Simulation summary

PBEsol run on LaRhPdGa2 [P4/nmm] finished: E_f = -0.83 eV atom⁻¹
r2SCAN run on Ti5MnIr6 [P2/m, no. 10], (001) face, 19.8 Å thick layer (remark: not the ground state) finished: density of states N(E) averaged over approximately E_F ± 0.2 eV = 0.543 states/eV per atom, spin polarization P close to the Fermi level = -14.01 %, largest on-site spin moment = 3.990 μ_B
r2SCAN+D3(BJ) run on La4Te2SeS [P2/m], Cl substituting for Se, 1 in 4 (remark: doubtful: the average over energy may be far from the value at the Fermi level itself, and can even change the other way) finished: density of states N(E) averaged over approximately E_F ± 0.4 eV = 0.530 states/eV per atom
HSE06 run on Mg15Bi [P-6m2, no. 187], Li_Mg (site 2 of 5), 1 in every 30 substituted finished: density of states N(E) averaged over approximately E_F ± 0.4 eV = 0.356 states/eV per atom
PBEsol run on Ga2AlPAs2 [Imm2, no. 44] finished: lowest optical-branch frequency at the BZ center (negative for an imaginary mode) = 79.34 cm⁻¹
WC run on ordered Mg0.25Zn0.75S0.5Te0.5 [Pm, no. 6] (remark: doubtful) finished: harmonic mean of the directional hole effective masses = 0.328 m_0
r2SCAN run on Zn6S3Se2Te [Cm], Cl substituting for S (site 2 of 3), 1 in 9 finished: a = 14.81 Å, b-axis lattice constant = 4.001 Å, c lattice constant = 9.471 Å, average distance from the dopant site to its 4 nearest neighbors = 2.624 Å, relative variation of the volume per atom = 2.162 %
r2SCAN run on Ca2CuGe2 [C2/m], (010) surface, 6.5 Å film finished: WF = 3.59 eV
r2SCAN+rVV10 run on Ni2B [I4/mcm], Ta substituting for Ni, 1 in 16 finished: substitutional energy = 0.17 eV
HSE06 run on La2PoH4 [R-3m, no. 166], neutral V_La, simulation box of 49 atoms finished: computed largest spacing between adjacent energy levels near the Fermi level = 1.539 eV, computed energy gap between occupied and unoccupied states = 0.000 eV
r2SCAN run on TiVWFe7Co2 [Cm] (remark: doubtful) finished: density of states N(E) averaged over approximately E_F ± 0.4 eV = 0.895 states/eV per atom, spin polarization P close to the Fermi level = -73.77 %, largest on-site spin moment = 2.183 μ_B
PBEsol+U run on NiV2O6 [Amm2, no. 38], (010) face, 8.0 Å thick layer finished: electron affinity = 6.28 eV
HSE06 run on Sr3CoC3N3 [P63/m], (0001) surface, 5.3 Å film finished: E_surf = 0.61 J/m^2
PET-OMAD-S (machine-learned potential) run on AuAg5 [P4/mmm, no. 123] finished: E_f = -0.02 eV atom⁻¹
HSE06 run on CaCu4Si3 [P4/mmm, no. 123], Pb_Si (5-fold site), 1 in every 12 substituted (remark: doubtful) finished: substitutional energy = 0.57 eV
r2SCAN+rVV10 run on Bi2Te3-type In2Te3 [R-3m], Y substituting for In, 1 in 14 (remark: doubtful: the cells may differ in a second way, such as a distortion that only some of them made, so their differences needn't come from the stated change) finished: c lattice constant = 31.00 Å, relative variation of the volume per atom = 5.451 %
PBEsol run on CaZr3N4 [P6_3/mmc, no. 194], Ti_Zr (site 2 of 2), 1 in every 18 substituted finished: substitutional energy = 0.58 eV
r2SCAN run on In2MnTeO8 [Cmmm], (010) surface, 10.4 Å film finished: E_surf = 0.63 J/m^2
r2SCAN+SOC run on CaHf4S8 [R-3m, no. 166], neutral V_Hf (site 2 of 2), simulation box of 26 atoms finished: density of states N(E) averaged over approximately E_F ± 0.4 eV = 0.348 states/eV per atom
LAK run on PtPdSn4 [P4/mmm, no. 123], neutral Pd_i, simulation box of 24 atoms finished: density of states N(E) averaged over approximately E_F ± 0.4 eV = 0.348 states/eV per atom
r2SCAN+SOC run on URuB4 [Cmmm], (010) surface, 14.0 Å film finished: density of states N(E) averaged over approximately E_F ± 0.2 eV = 0.961 states/eV per atom
PBEsol run on IrSnSe [P2_1/c, no. 14], (110) face, 8.6 Å thick layer finished: WF = 5.09 eV
PBEsol run on ScNiCu [I4mm, no. 107], (110) face, 4.5 Å thick layer (remark: doubtful) finished: density of states N(E) averaged over approximately E_F ± 0.2 eV = 0.637 states/eV per atom
r2SCAN+SOC run on Sc2SnN [P63/mmc], (10-10) surface, 14.1 Å film (remark: doubtful: the cell's symmetry or starting geometry may have kept it from a lower structure) finished: E_surf = 1.85 J/m^2